Computed values

Formula, Symmetry, Case, Theory, Remark, Result
Cd4MgS5, I-4, cadmium-on-magnesium antisite, DD-RSH-CAM, further charges may be stable, transition level (2+/0) above Ev 0.27 eV; transition level (2+/0) below Ec 2.99 eV
Bi2Se2S, Pnma, interstitial Se, HSE06 hybrid DFT, -, transition level (2+/0) above Ev 0.65 eV; transition level (2+/0) below Ec 0.88 eV; transition level (0/2-) above Ev 1.51 eV; transition level (0/2-) below Ec 0.02 eV
cubic Sc2O3, Ia-3, interstitial Al, DD-RSH-CAM, -, transition level (3+/+) above Ev 5.52 eV; transition level (3+/+) below Ec 1.76 eV; donor level (+/0) above Ev 5.63 eV; donor level (+/0) below Ec 1.66 eV; acceptor level (0/-) above Ev 6.27 eV; acceptor level (0/-) below Ec 1.01 eV
Ba2GeO4, P21/c, Sb on Ge's site, HSE06 hybrid DFT, -, transition level (+/-) above Ev 3.49 eV; transition level (+/-) below Ec 2.34 eV; double acceptor level (-/2-) above Ev 5.24 eV; double acceptor level (-/2-) below Ec 0.59 eV; triple acceptor level (2-/3-) above Ev 5.46 eV; triple acceptor level (2-/3-) below Ec 0.36 eV